Computed values

[r2SCAN+U] GaVO3 [Pnma]: electron effective mass mn* (density of states) = 1.5 m_e, 300 K effective density of conduction-band states NC = 4.5e+19 cm⁻³, energy separation to the next conduction band of the same spin = 0.17 eV, ΔE from CBM to opposite-spin CBM = 0.78 eV, hole effective mass mp* = 4.4 m_e, density-of-states mass md* for holes = 4.3 m_e
[r2SCAN+U+rVV10] molybdenum(V) chloride [P-1, No. 2]: electron effective mass mn* (density of states) = 3.9 m_e, 300 K effective density of conduction-band states NC = 1.9e+20 cm⁻³, energy separation to the next conduction band of the same spin = 0.00 eV, ΔE from CBM to opposite-spin CBM = 0.83 eV, hole effective mass mp* = 3.8 m_e, density-of-states mass md* for holes = 3.3 m_e
[r2SCAN+U] V4O3F9 [P1, No. 1]: electron effective mass mn* (density of states) = 6.7 m_e, 300 K effective density of conduction-band states NC = 4.4e+20 cm⁻³, energy separation to the next conduction band of the same spin = 0.31 eV, ΔE from CBM to opposite-spin CBM = 0.53 eV, hole effective mass mp* = 5.0 m_e, density-of-states mass md* for holes = 6.8 m_e
[DFT (r2SCAN)] Pr2MoB2O9 [P-1, No. 2]: electron effective mass mn* (density of states) = 15 m_e, 300 K effective density of conduction-band states NC = 1.5e+21 cm⁻³, energy distance from the lowest conduction band to the next = 0.03 eV, hole effective mass mp* = 7.1 m_e, density-of-states mass md* for holes = 8.0 m_e, effective density of states in the valence band at 300 K = 5.7e+20 cm⁻³